(101)-oriented alpha-cristobalite SiO$_2$ with 4.9 Q3 Si-OH surface sites per nm², band of the O-H stretch of weakly hydrogen-bonded OH bonded to Si (2 modes per cell) at the reacting site before the step O-SiMe3* + [AlMe2(OiPr)]2 → O-Al2Me3(OiPr)2* + SiMe4 (earlier: SiMe3(NMe2) binds at O-H and loses NMe2 as HNMe2), 1.6 nm² cell; rev-vdW-DF2; mean length of the stretching bonds 0.976 Å